Calculated properties

Task: estimate the r²SCAN+rVV10 result for a single Sn adatom at a close-packed step of W(110) (remark: the slab's magnetism may be an artefact).
Answer: distance to the nearest W atom (at the step's foot) 2.83 Å, Bader charge (at the step's foot) -0.12 e and magnitude of its Hirshfeld spin moment (at the step's foot) 0.00 μB